compound  case  functional  remark  result
As solute at the Σ11 (332)/[1-10] symmetrical tilt grain boundary of bcc Mo  A = 0.93 nm² per solute  RPBE  the same calculation in r2SCAN missed its lab check  impurity segregation energy from substitutional solution in bulk molybdenum, energetically most favourable site (negative if bound) -0.81 eV
Mg segregated to the coincidence interface between Mo(110) and body-centered cubic Ta(110)  solute on the most compressed Mo site, 1 solute per 0.63 nm², 9:8 surface-cell match, 19.5° rotation, Ta strained 1.1% and 1.1%  r²SCAN  not checked against measurements; an idealized interface, with no sites tried inside the Ta; an atom of the conductor has entered the other material  segregation energy relative to a substitutional site in bulk Mo (negative = favorable segregation) 0.20 eV
F impurity at the coincidence-matched Mo(110)/bilayer-graphene heterointerface  substituting for Mo 0.6 Å from the interface plane, one solute atom per 1.12 nm², matched at 16:22 surface cells, rotated by 6.2°, graphene strained by -0.1% and -2.6%  r2SCAN+rVV10  not checked against measurements; an idealized interface, with no sites tried inside the graphene; the solute relaxes over 1 Å off that site  segregation energy relative to a substitutional site in bulk Mo (negative = favorable segregation) -3.57 eV
Hf at the Mo/TiN coincidence phase boundary, (110) plane of Mo against the N-terminated (111) plane of TiN  solute occupying the most compressed Mo site, one per 0.98 nm², surface cells matched 14:13, rotated by 0.8°, TiN strained 0.2% and -2.7%  r²SCAN  not checked against measurements; an idealized interface, with no sites tried inside the TiN  segregation energy relative to a substitutional site in bulk Mo (negative = favorable segregation) -1.28 eV
Co at the coincidence boundary between Mo (110) and hexagonal wurtzite AlN (000-1) terminated by N  most open Mo site, solute density 1/0.84 nm⁻², coincidence cell 6:5, twist 19.5°, ε(AlN) = 1.4%, -0.6%  r²SCAN  not checked against measurements; an idealized interface, with no sites tried inside the AlN  segregation energy relative to a substitutional site in bulk Mo (negative = favorable segregation) -0.05 eV
Ar at the coincidence interface of Mo(110) with Al-terminated α-Al2O3(0001)  one solute atom per 0.77 nm², matched at 11:4 surface cells, rotated by 7.1°, Al2O3 strained by 2.4% and -3.9%  RPBE  not checked against measurements; an idealized interface, with no sites tried inside the Al2O3; the cell's two interfaces act on each other across the thin layer; a lower, rearranged form isn't counted  impurity segregation energy from substitutional solution in bulk molybdenum, energetically most favourable site (negative if bound) -3.53 eV
interfacial Cu at coincident Mo(110)/3C-SiC(111) (Si-terminated)  areal solute density 1/0.84 nm⁻², commensurate 6:5 surface cells, θ = 19.5°, ε(SiC) = 2.3%, 0.2%  PBEsol  not checked against measurements; an idealized interface, with no sites tried inside the SiC  impurity segregation energy from substitutional solution in bulk molybdenum, energetically most favourable site (negative if bound) -0.40 eV
Sc at the Mo(110)/Ru(0001) coincidence interface  solute on the most open Mo site, 1.05 nm² per solute atom, 15:16 surface-cell match, 24.7° rotation, Ru strain 3% and 0.9%  r²SCAN  not checked against measurements; an idealized interface, with no sites tried inside the Ru  segregation energy relative to a substitutional site in bulk Mo (negative = favorable segregation) -0.35 eV
Ge at the Mo/β-Si3N4 coincidence phase boundary, (110) plane of Mo against (0001) plane of β-Si3N4  most open Mo site, solute density 1/1.05 nm⁻², coincidence cell 15:2, twist 19.5°, ε(Si3N4) = 3.6%, 1.5%  r²SCAN  not checked against measurements; an idealized interface, with no sites tried inside the Si3N4  segregation energy relative to a substitutional site in bulk Mo (negative = favorable segregation) -0.98 eV